Task: estimate the r²SCAN+rVV10 result for C<sub>16</sub>H<sub>16</sub>Ag<sub>2</sub>F<sub>6</sub>N<sub>2</sub>O<sub>6</sub>S<sub>4</sub> (P-1).
Answer: electrons per atom (filled shells, F 2p) 5.1 and band centre from the valence band top (filled shells, F 2p) -7.01 eV

Task: estimate the r2SCAN meta-GGA result for Sc2GaSi2 (P4/mbm).
Answer: bulk modulus 98 GPa

Q: What does r2SCAN meta-GGA give for CaYbCN<sub>2</sub>Br<sub>2</sub> (Cm)?
A: The volume is 20.0 Å³/atom.

Q: What does r²SCAN+rVV10 give for C<sub>15</sub>H<sub>12</sub>ClN<sub>3</sub>O<sub>4</sub> (Cc)?
A: The volume is 9.8 Å³/atom.